[r2SCAN+rVV10] α-cristobalite SiO2(101) surface with 4.9 single silanol groups per nm², band of the O-H stretch of hydrogen-bonded OH bonded to Si (one mode per cell) at the reacting site before the step O-MoOCl3* + H2O → O-MoOCl2(OH)* + HCl (earlier: MoOCl4 binds at O-H and loses Cl as HCl), cell area 1.6 nm² (remark: not checked against measurements): out-of-plane IR intensity per cell = 130 km/mol